formula & space group & case & theory & remark & energy of adsorption per nitrogen atom from 1/2 N₂, negative when bound, neglecting zero-point vibrations [eV] \\
\hline
scandium trialuminide (Al₃Sc) & Pm3̄m, no. 221 & free-standing (111) slab, 1.18 nm thick,, slab of 5 atomic layers, ordered N adlayer (3.5 atoms/nm²) on the top surface & RPBE on rescaled r2SCAN geometries & not checked against measurements & -0.93 \\
Ir & Fm-3m & free-standing 1.09 nm thick (110) film, 8 atomic layers, with 9.5 N atoms/nm² adsorbed in an ordered layer on the top face & r2SCAN & not checked against measurements; the adsorbed layer is unstable against desorbing as molecules; for the clean film: magnetic here, unlike the bulk, perhaps spuriously & 0.59 \\
NiAl & Pm-3m & free-standing 0.61 nm thick (110) film, 3 atomic layers, with 8.6 N atoms/nm² adsorbed in an ordered layer on the top face & RPBE on rescaled r2SCAN geometries & not checked against measurements & 0.62 \\
cobalt disilicide (CoSi₂) & Fm3̄m, no. 225 & free-standing (110) slab, 0.75 nm thick,, slab of 4 atomic layers, ordered N adlayer (5 atoms/nm²) on the top surface & RPBE on rescaled r2SCAN geometries & not checked against measurements & 0.26 \\
Cu & Fm-3m & free-standing 0.76 nm thick (110) film, 6 atomic layers, with 5.5 N atoms/nm² adsorbed in an ordered layer on the top face & PBEsol on rescaled r2SCAN geometries & not checked against measurements & 0.86 \\
Rh & Fm-3m & free-standing 0.76 nm thick (100) film, 4 atomic layers, with 6.9 N atoms/nm² adsorbed in an ordered layer on the top face & PBEsol on rescaled r2SCAN geometries & not checked against measurements & -1.03 \\
ruthenium metal (Ru) & P6₃/mmc, no. 194 & free-standing (0001) slab, 1.07 nm thick,, slab of 5 atomic layers, ordered N adlayer (7.9 atoms/nm²) on the top surface & r2SCAN & not checked against measurements & -0.73 \\
cobalt aluminide (CoAl) & Pm3̄m, no. 221 & free-standing (110) slab, 0.8 nm thick,, slab of 4 atomic layers, ordered N adlayer (8.9 atoms/nm²) on the top surface & RPBE on rescaled PBEsol geometries & not checked against measurements & 0.54 \\